First-principles data

formula & symmetry & method & mean atomic volume [Å³ per atom] \\
\hline
EuSnS2 & P21/c & r2SCAN+rVV10 & 24.8 \\
Cs4ScNp3S8 & R-3m & r2SCAN+rVV10 & 29.1 \\
Hf$_2$Zr$_7$ & P$\bar{6}$2m & DFT (r2SCAN) & 23.1 \\
Sc$_3$Mg$_2$Pd$_3$ & P6$_3$/mcm & DFT (r2SCAN) & 18.8 \\